Calculated properties

With r²SCAN+D3(BJ), we obtain for neutral antisite sulfur on the selenium sublattice (S_{Se}) (site 5 of 6) in S2Se6Sn3Ta [P3m1, no. 156] (36-atom cell, chemical potentials of the pure elements) a defect formation enthalpy ΔH_f of -0.3 eV.